First-principles data

Calculations on interstitial H near the interface of SiO2 on relaxed Si0.25Ge0.75(001) (2.8 Å into the amorphous SiO2 from interface 2, bonded to 1 Ge at charge +1, bonded to 1 H at charge -1) with hybrid DFT (HSE06) (remark: one site in one model; shallow levels aren't counted; the defect moves or rebonds away from this site; its depth differs with its charge) yield a lowest-energy charge state with the Fermi level at the Si₀.₂₅Ge₀.₇₅ valence band edge of 1 e and a stable charge state at the CBM of Si₀.₂₅Ge₀.₇₅ of -1 e.